Simulation summary

With r2SCAN, we obtain for MgRh₆P₄ (space group P6̄m2, #187) a mean absorption of a small sphere in water from 700 to 1350 nm of 5.8 μm² per μm³ and a mean absorption of a small sphere in water from 400 to 700 nm of 11.8 μm² per μm³.